crystal	system	functional	remark	result
Si(111), with one H on each top Si atom	etch step (*Si)2SiI2 + I2(g) → (*Si)SiI3 + *SiI (I2 breaking the Si-Si back bond; once the site has reacted with 1 HI), 1.15 nm² cell	RPBE//r2SCAN+rVV10	not checked against measurements; a ligand bridges two atoms, which the equation doesn't show; other bonds change too	reaction energy from separated reactants to product 1.80 eV
cleavage of CH3CH2I* into C2H5* and I* on the (111) face of rhodium predosed with 2.5 Me-amd per square nanometre	1.57 nm² cell, Me-amd: N,N'-dimethylacetamidinate	rev-vdW-DF2	not checked against measurements	ΔE_rxn (species adsorbed separately) -1.50 eV
CH3C(ads) → CH3(ads) + C(ads) on the mixed Al/Cu-terminated θ-CuAl2(101) surface	-	optB88-vdW//rev-vdW-DF2	not checked against measurements; the surface itself rearranges	ΔE_rxn (species adsorbed separately) -0.04 eV
the reaction AlClF2* → AlF2* + Cl* on Al-terminated NiAl(100)	-	optB88-vdW//rev-vdW-DF2	this method puts whole depositions too far uphill	ΔE_rxn (species adsorbed separately) 0.03 eV
HCOOH* → COOH* + H* on Ir(111) already carrying 7.8 × 10¹⁴ CO/cm²	1.03 nm² surface supercell	rev-vdW-DF2	not checked against measurements; the layer rearranges into a higher form than its reference, and a lower one may exist	ΔE_rxn (species adsorbed separately) -0.32 eV
the reaction Hf(NH)F* → HfF* + NH* on Hf/N-terminated HfN(100)	-	RPBE//rev-vdW-DF2	this method puts whole depositions too far uphill	ΔE_rxn (species adsorbed separately) 1.87 eV
TiSi2O6 in the amorphous state	reaction Si-O + NH3 → Si-NH2 + H-O of one molecule with one Si-O bond, lowest obtained in a survey of bonds of the same type	r2SCAN on r2SCAN+rVV10 geometries	the same calculation in r2SCAN+rVV10 missed its lab check on reaction energies; a learned potential made the glass; the search is unsure in glasses with a metal; includes a lasting rearrangement of the glass	reaction energy ΔE referenced to the isolated molecule and the bare glass, negative if favorable -0.53 eV
GaF3(01-12) at its fivefold site	ligand transfer F* + AlCl3 → Cl* + AlFCl2, which hands Cl to a top Ga atom (originally bonded to 5 F), 2.01 nm² cell	HSE06-D3(BJ)//r2SCAN+rVV10	not checked against measurements; the ligand ends on another atom	reaction energy from the most strongly bound state found to the separated products 2.51 eV
elementary step CCHCHCHCO* + * → CCHCHCHC* + O* on Pt(111)	-	rev-vdW-DF2	not checked against measurements	ΔE_rxn (species adsorbed separately) 0.60 eV
the reaction CH3CH2CH3* → CH3CH2CH2* + H* on Al/Cu-terminated η2-CuAl(001) (axes b < c < a)	-	r2SCAN+rVV10//rev-vdW-DF2	not checked against measurements	ΔE_rxn (species adsorbed separately) 0.03 eV
ZnSnO3 in the amorphous state	reaction Zn-O + HF → Zn-F + H-O of one molecule with one Zn-O bond, typical-bond average, N = 3	r2SCAN+rVV10	this method missed its lab check on reaction energies; a learned potential made the glass; the search is unsure in glasses with a metal; many such bonds gave no path; at some sites the attacked bond doesn't fully break; at some sites it includes a lasting rearrangement of the glass	reaction energy ΔE referenced to the isolated molecule and the bare glass, negative if favorable -0.15 eV
the reaction AlH3F* → AlH2F* + H* on Al-terminated D023-ZrAl3(110)	-	r2SCAN+rVV10//rev-vdW-DF2	this method puts whole depositions too far uphill	ΔE_rxn (species adsorbed separately) -0.32 eV
the reaction CH3CH2OH* → CH3CHOH* + H* on Ru(0001) precovered with 2.5 acac per nm²	1.59 nm² cell, acac: acetylacetonate	r2SCAN+rVV10//rev-vdW-DF2	not checked against measurements	ΔE_rxn (species adsorbed separately) 0.09 eV
surface dissociation step CH3CCHC* + * → CH2CCHC* + H* on Al/Ru-terminated RuAl(110)	-	optB88-vdW//rev-vdW-DF2	not checked against measurements	ΔE_rxn (species adsorbed separately) -0.11 eV
CH3CH2OH(a) → CH2CH2OH(a) + H(a) on the Mo(110) surface with a preadsorbed chlorine density of 8.9 atoms/nm²	1.12 nm² surface supercell	r2SCAN+rVV10//rev-vdW-DF2	not checked against measurements; the layer rearranges into a higher form than its reference, and a lower one may exist	ΔE_rxn (species adsorbed separately) 0.93 eV
the reaction CH3NCH* → CH3N* + CH* on Co/Si-terminated CoSi2(110)	-	r2SCAN+rVV10//rev-vdW-DF2	not checked against measurements	ΔE_rxn (species adsorbed separately) -0.70 eV
Si0.5Ge0.5(100)-(2×1) with its dimer atoms each bearing one F	etch step H(g) → H (on its neighbour Si), with the surface's Ge-Si parted (the first reaction of H• near the Ge-Si back bond of (*Si)2GeF2; once the site has reacted with 1 F2), near the site: one Si atom starts bonded to Si at 2.35, Ge at 2.39, Ge at 2.39, Ge at 2.40 Å, 1.22 nm² cell	HSE06-D3(BJ)//r2SCAN+rVV10 with a ωB97M-V cluster correction	not checked against measurements; one random arrangement of the alloy	reaction energy from the separated reactants to the product -0.96 eV
hydroxylated monoclinic HfO2(001), with 7.6 bridging OH per nm²	reaction O-H* + O-AlMe2* → (O)2AlMe* + CH4 (later ligand exchange; following O-H* + AlMe3 → O-AlMe2* + CH4; the grafted Al is bonded to two O and one OH of the surface), 1.06 nm² cell	HSE06-D3(BJ)//r2SCAN+rVV10	not checked against measurements; other bonds change too	energy of reaction including desorption of the gaseous product -0.85 eV; energy change to the adsorbed products, before desorption -1.13 eV; ΔE_des (gaseous product) 0.28 eV
surface dissociation step SiHCH3* + * → SiCH3* + H* on Si/Ti-terminated Ti5Si3(0001)	-	optB88-vdW//rev-vdW-DF2	not checked against measurements; the program warned about an electronic state	ΔE_rxn (species adsorbed separately) -0.80 eV
SiClF(ads) → SiCl(ads) + F(ads) on clean Si-terminated ZrSi2(021), axes c < a < b	-	r2SCAN+rVV10//rev-vdW-DF2	not checked against measurements	ΔE_rxn (species adsorbed separately) -0.33 eV
OH-terminated α-cristobalite SiO2(101) with 4.9 OH nm⁻² as single silanols	reaction Zn-O-H* + LaCp3 → Zn-O-La(C5H5)2* + CpH (next cycle's ligand exchange; following O-H* + ZnMe2 → O-ZnMe* + CH4 and then O-ZnMe* + H2O → O-Zn(OH)* + CH4; the grafted Zn is bonded to one O and one OH of the surface), 1.63 nm² surface cell	HSE06-D3(BJ)//r2SCAN+rVV10 with a ωB97M-V cluster correction	not checked against measurements; other bonds change too	ΔE_rxn (separated reactants → separated products) -1.18 eV; E(adsorbed products before desorption) − E(separated reactants) -1.94 eV; ΔE_des (gaseous product) 0.76 eV
elementary step SiH2I2* → SiH2I* + I* on the Si termination of TaSi2(10-12) at 7.9 nm⁻² Br precoverage	1.53 nm² surface supercell	RPBE//rev-vdW-DF2	not checked against measurements; the surface itself rearranges; an adsorbed state may be short-lived; it may split as it lands; the layer rearranges into a higher form than its reference, and a lower one may exist; the layer has a lower arrangement that the search missed; may include a further rebuilding of the surface	ΔE_rxn (species adsorbed separately) 1.84 eV
step Mo(PF3)3* → Mo(PF3)2* + PF3* on the tetragonal polymorph of MoSi2, (110) facet, Mo/Si-terminated	-	r2SCAN+rVV10//rev-vdW-DF2	this method puts whole depositions too far uphill; a ligand is bound by another atom than usual	ΔE_rxn (species adsorbed separately) 0.24 eV
reaction TiO(CH3CH(CH3)O)3* → TiO(CH3CH(CH3)O)2* + CH3CH(CH3)O* on N/Ti-terminated TiN(100)	-	optB88-vdW//rev-vdW-DF2	this method puts whole depositions too far uphill	ΔE_rxn (species adsorbed separately) 0.98 eV
the reaction SiH2Cl2* → SiHCl2* + H* on Si-terminated NbSi2(10-12) precovered with 6.5 Br per nm²	1.53 nm² cell	optB88-vdW//rev-vdW-DF2	not checked against measurements; the surface itself rearranges; an adsorbed state may be short-lived	ΔE_rxn (species adsorbed separately) 0.52 eV
p-OSG (SiCOH) with 2 CH3 per 3 Si (cell composition Si27C18O45H54)	reaction Si-O + CH3OH → Si-OCH3 + H-O of one molecule with one Si-O bond, typical-bond average, N = 3	rev-vdW-DF2 on r2SCAN+rVV10 geometries	the same calculation in r2SCAN+rVV10 missed its lab check on reaction energies; the glass is a bond-switching model	reaction energy ΔE referenced to the isolated molecule and the bare glass, negative if favorable 0.16 eV
H-covered Ge(111) surface, apart from the reacting sites	reaction Cl* + H* → HCl(g) (recombinative desorption) at two neighbouring top atoms (Ge-Cl and Sn-H), surface cell area 1.25 nm²	RPBE//r2SCAN+rVV10	not checked against measurements; its electronic state is in doubt	ΔEr to the adsorbed product state, prior to desorption 1.15 eV; energy required to desorb the gaseous product 0.06 eV
reaction SiHC(CH3)(NCH3)2* → Me-amd* + SiH* on Ni(111)	Me-amd: N,N'-dimethylacetamidinate	r2SCAN+rVV10//rev-vdW-DF2	not checked against measurements	ΔE_rxn (species adsorbed separately) -1.50 eV
*CH2CH2N(CH2)CH2 → *CH2CH2NCH2 + *CH2 on the Al-terminated (10-11) facet of Ni2Al3	-	r2SCAN+rVV10//rev-vdW-DF2	not checked against measurements	ΔE_rxn (species adsorbed separately) -0.57 eV
F/Ge(110) at a coverage of one F on every top-layer Ge atom	etch step (*Ge)GeF3 + *Ge-F → *Ge + *Ge + GeF4(g) (GeF4 leaving, with a neighbour's F; once the site has reacted with 2 F2), 1.36 nm² supercell	r2SCAN+rVV10	not checked against measurements; may include the relief of strain in an etched pit; other bonds change too	energy change to the adsorbed products prior to desorption 1.01 eV